Calculated properties

Within PBE, CuSbS2O8 (Pm) is found to have a formation energy of -0.97 eV/atom.
Within LDA, FeTaTe4 (P2/m) (remark: doubtful: it includes the strain energy of another functional's geometry) is found to have a formation energy of -0.11 eV/atom.
Within PBE0, AlScMgO4 (Aem2) (at 6 GPa) is found to have a theoretical smallest direct gap of 5.889 eV.
Sn2Cu3Ag3 (Pm) was studied in r2SCAN, where its density of states within about 0.2 eV of the Fermi level equals 0.246 states/eV per atom.